LiCrS2 (space group C2/m, No. 12), neutral Cr antisite on the Li site, supercell of 32 atoms | r²SCAN | total magnetization of the cell 5 μ_B | maximum spin magnetic moment on a single atom 3.501 μ_B
Ba4Ag2O (space group P21/m), (010) surface, 11.7 Å film | r2SCAN+rVV10 | WF 2.4 eV
CuAl2Se3I (space group Cm), (010) surface, 7.8 Å film | rev-vdW-DF2 | electron affinity (EA) 4.3 eV
vacancy-ordered double perovskite Cs2ZrCl6, neutral missing Cs atom, supercell of 36 atoms | r²SCAN | average nearest-neighbor outward relaxation at the defect site 0.043 Å | maximum change in position of a host atom 0.043 Å
Ca3Y (space group P4/nmm), neutral Y vacancy, 32-atom cell | HSE | near-Fermi-level density of states (DOS, window half-width ≈ 0.4 eV) 0.960 states/eV per atom
TaNbWRu (space group F-43m, No. 216) | GGA-PBEsol | average volume per atom 16 A^3/atom
Ti3Nb2Al2(0001) (space group R-3m, No. 166), 6.7 Å slab | GAM | WF 3.1 eV
Ba3CrN3(0001) (space group P63/m, No. 176), 5.4 Å slab | GGA-PBEsol | ionization potential (IP) 2.0 eV
In3Al2P2As3(100) (space group Imm2, No. 44), 4.1 Å slab | HSE | γ_surf 0.5 J/m2
Li3Nb2VCo3Al3 (space group Cc, No. 9) | r²SCAN | mean V–neighbor distance (14 nearest neighbors) 2.703 Å
La2Co3NiSi4 (space group P-4m2, No. 115), neutral missing Co atom (site 3 of 3), 30-atom cell, chemical potentials of the pure elements | GGA-PBEsol | formation energy 1.6 eV
LaPdZnGe2 (space group I-4m2) | GGA-PBEsol | bulk modulus B 105 GPa
La2Zn5Al3 (space group C222, No. 21) | MS1 | near-Fermi-level density of states (DOS, window half-width ≈ 0.4 eV) 0.411 states/eV per atom
Rb2CaZn2SeS3 (space group Cm, No. 8) | r²SCAN | average volume per atom 26 A^3/atom
Cs3SnPSe7 (space group P-1), neutral Cs vacancy (9-fold site), 24-atom cell | GGA-PBEsol | average nearest-neighbor outward relaxation at the defect site -0.082 Å | maximum change in position of a host atom 0.630 Å
Sc2PdCuAl4 (space group Amm2, No. 38) | MACE-MPA-0 (machine-learned potential) | lowest optical phonon frequency at Γ (imaginary shown as negative) 119.7 cm-1